Compound & System & Theory & Initial-state Bader charge of Mo (no core hole) [e] & Bader charge on Mo in the core-hole state, including the charge of the hole [e] \\
\hline
bare Mo(110) surface & surface Mo atom (bonded to 10 Mo, and to 2 C of the adsorbate; 0.1 Å below the adsorbate-free surface's top heavy atom) beside intact adsorbed Cr(CO)6, coverage 0.89 per nm² & r²SCAN on r²SCAN+rVV10 geometries & 0.35 & -0.13 \\